KCd2SbSe4 (C2, monoclinic)
functional: r²SCAN+rVV10
density: 5.24 g/cm³
cohesion energy: 2.81 eV per atom

LiSi (lithium silicide) (I4_1/a, tetragonal)
functional: r²SCAN
density: 1.87 g/cm³
E_compound − E_competing phases: -8 meV/atom
cohesion energy: 3.33 eV per atom
experiment: density = 1.852 g/cm³

KTaN2 (potassium tantalum nitride) (R-3m, rhombohedral)
functional: r²SCAN+rVV10
density: 7.61 g/cm³
E_compound − E_competing phases: 59 meV/atom
cohesion energy: 5.79 eV per atom

LiAg2CoF6 (lithium silver cobalt fluoride) (P-1, triclinic)
functional: r²SCAN+U
density: 5.02 g/cm³

NaHgAs (sodium mercury arsenide) (Cmcm, orthorhombic)
functional: r²SCAN+rVV10
density: 6.42 g/cm³
cohesion energy: 1.95 eV per atom

intermetallic MgRh4Al3 (Im-3m, cubic)
functional: GGA-PBEsol
density: 8.03 g/cm³
DOS at the Fermi level: 0.19 per eV per atom

Mg3ZnO4 (magnesium zinc oxide) (Cmmm, orthorhombic)
functional: r²SCAN
density: 4.47 g/cm³
E_compound − E_competing phases: 24 meV/atom
cohesion energy: 4.86 eV per atom

CsCu3S2 (cesium copper sulfide) (P-3m1, trigonal)
functional: r²SCAN+rVV10
density: 4.10 g/cm³
E_compound − E_competing phases: 14 meV/atom
cohesion energy: 3.80 eV per atom

InGaTe2 (indium gallium telluride) (I4/mcm, tetragonal)
functional: HSE06+D3
density: 6.61 g/cm³
E_compound − E_competing phases: 37 meV/atom

CaBiH (calcium bismuth hydride) (P4/nmm, tetragonal)
functional: r²SCAN
density: 6.17 g/cm³
cohesion energy: 2.82 eV per atom
DOS at the Fermi level: 0.17 per eV per atom

intermetallic Y4PdAg3 (Im-3m, cubic)
functional: r²SCAN
density: 7.03 g/cm³
E_compound − E_competing phases: 20 meV/atom
cohesion energy: 4.10 eV per atom
DOS at the Fermi level: 0.59 per eV per atom

TlSe-type InGaSe2 (I4/mcm, tetragonal)
functional: vdW-DF-cx
density: 5.74 g/cm³
E_compound − E_competing phases: 27 meV/atom
DOS at the Fermi level: 0.06 per eV per atom

ScHf3BN3 (Pm-3m, cubic)
functional: r²SCAN
density: 10.90 g/cm³
cohesion energy: 7.23 eV per atom
DOS at the Fermi level: 0.16 per eV per atom

CsBF4 (F-43m, cubic)
functional: r²SCAN
density: 3.25 g/cm³
E_compound − E_competing phases: 17 meV/atom
cohesion energy: 4.98 eV per atom
experiment: CsBF4 (barite type, Pnma): density = 3.305 g/cm³

Pb2IBr2Cl (Pmn2_1, orthorhombic)
functional: r²SCAN+rVV10
density: 6.66 g/cm³
E_compound − E_competing phases: 12 meV/atom
cohesion energy: 3.06 eV per atom

BiO(NO3) (Aem2)
functional: vdW-DF-cx
density: 5.72 g/cm³
E_compound − E_competing phases: 32 meV/atom
experiment: BiO(NO3) (phase not stated): density = 4.93 g/cm³ (298 K)

Ca7Hg5O6Br12 (Pm, monoclinic)
functional: r²SCAN
density: 5.09 g/cm³
E_compound − E_competing phases: 19 meV/atom
cohesion energy: 3.48 eV per atom

Hg3S2F2 (I2_13, cubic)
functional: r²SCAN+rVV10
density: 8.83 g/cm³
E_compound − E_competing phases: -62 meV/atom
cohesion energy: 2.37 eV per atom
experiment: density = 8.64 g/cm³ (powder, pycnometry)

TlPbTeI (Cmc2_1, orthorhombic)
functional: r²SCAN+rVV10
density: 7.61 g/cm³
E_compound − E_competing phases: 32 meV/atom
cohesion energy: 2.93 eV per atom

MoCoB4 (molybdenum cobalt boride) (Pmma, orthorhombic)
functional: r²SCAN
density: 6.38 g/cm³
cohesion energy: 6.00 eV per atom
DOS at the Fermi level: 0.268 per eV per atom

Th4AlSn (I422)
functional: r²SCAN
density: 9.93 g/cm³
E_compound − E_competing phases: 8 meV/atom
cohesion energy: 5.48 eV per atom
DOS at the Fermi level: 0.99 per eV per atom

LuNiGeSi2 (Cmmm, orthorhombic)
functional: r²SCAN
density: 7.45 g/cm³
E_compound − E_competing phases: 28 meV/atom
cohesion energy: 5.06 eV per atom
DOS at the Fermi level: 0.22 per eV per atom

ZrTiInN (zirconium titanium indium nitride) (P-3m1, trigonal)
functional: r²SCAN
density: 6.97 g/cm³
E_compound − E_competing phases: 27 meV/atom
cohesion energy: 5.58 eV per atom
DOS at the Fermi level: 0.43 per eV per atom

intermetallic RhBe2 (Cmcm, orthorhombic)
functional: GGA-PBEsol
density: 6.87 g/cm³
DOS at the Fermi level: 0.19 per eV per atom
experiment: RhBe2 (phase not stated): density = 6.775 g/cm³ (X-ray density)